Simulation summary

According to VASP (PBEsol with hybrid band edges), SnSe, doped with 10^18.1 cm⁻³ K, grown at 700 °C with anion share 1 and 10^−4 bar of hydrogen, annealed at 350 °C has a log10 of the holes per cm³ of 19.76 and a log10 of the compensating charge per cm³ of 15.94.
According to HSE06 defect energies in mass action, MoS2, doped with 10^17.6 cm⁻³ Nb, grown at 700 °C with anion share 0.6 has a log10 of the holes per cm³ of 16.87 and a supersaturation of -0.988 eV.
According to our DFT code (r2SCAN), GaAs:Be (N_Be = 10^19.25 cm⁻³, T_growth = 900 °C, anion share = 1) has a log10 of the holes per cm³ of 19.24, a log10 of the compensating charge per cm³ of 17.39, a log10 of the solubility per cm³ of 20.18 and a supersaturation of -0.464 eV.
At the VASP (PBEsol with hybrid band edges) level, a 4H-SiC crystal grown in hydrogen (10^−1 bar, 1400 °C, anion share 1) with Al incorporated at 10^17.6 cm⁻³ and then heat-treated at 1200 °C (remark: hydrogen from H2 or its compound with the anion, whichever gives it the lower chemical potential) shows a log10 of the holes per cm³ of 15.63, an acceptor level of 0.354 eV, a log10 of the compensating charge per cm³ of 12.21 and a supersaturation of -0.886 eV.